Within harmonic transition-state theory on r2SCAN+rVV10//rev-vdW-DF2, the fragmentation of adsorbed TiF4 into adsorbed TiF3 and one fluorine adatom on the Si-terminated (111) face of C54 TiSi2 precovered with chlorine at an areal density of 10.3 atoms/nm² (in-plane cell area 1.36 nm²) (remark: the same calculation in rev-vdW-DF2 missed its lab check on clean surfaces' barriers; the surface itself rearranges; counts from the reactant's rearranged layer; the top may be too high, as its layer is in a higher form than the reactant's; may include a further rebuilding of the surface; a lower path, on which other bonds change too, may exist; only an estimate, as no saddle converged; may be too fast, as any rise to the separated fragments isn't counted) is found to have a common logarithm of the reaction probability per surface collision from the gas phase at 300 °C, layer blocking not included of -22.9. polar orthorhombic (Pca21) ZrO2 with La on 6.25% of the cation sites and compensating vacancies on 1.56% of the O sites ((001) film at +1% biaxial strain, one quasi-random Zr30La2O63 cell) was studied in r2SCAN+rVV10, where its average biaxial film stress σf (compressive negative) equals 3.8 GPa. The etch step (*Ge)2(*GeCl)SiCl + H(g) → (*Ge)2SiHCl + *GeCl• (H• breaking the Si-Ge dimer bond, from the Si side) on Si0.5Ge0.5(100)-(2×1), with one Cl on each dimer atom (at a site with one Si that starts bonded to Cl at 2.04, Ge at 2.38, Ge at 2.39 and Ge at 2.46 Å, whose 2.46 Å bond breaks, 1.22 nm² cell) was studied in r2SCAN+rVV10 (remark: not checked against measurements; one random arrangement of the alloy), where its energy change on forming the product from the separated reactants equals -1.50 eV. Oxygen-site fluorine neighboring oxygen-site fluorine in rutile titanium(IV) oxide in P42/mnm (charge +1, spin 1/2, about C1 symmetry, nucleus: Ti with 6 O at 1.86 to 2.03 Å, 2.87 Å from the atom with the most spin) was studied in PBEsol on HSE06 geometries (remark: not checked against measurements; this charge is never the stable one), where its ⁴⁷Ti quadrupolar coupling constant equals 23.9 MHz.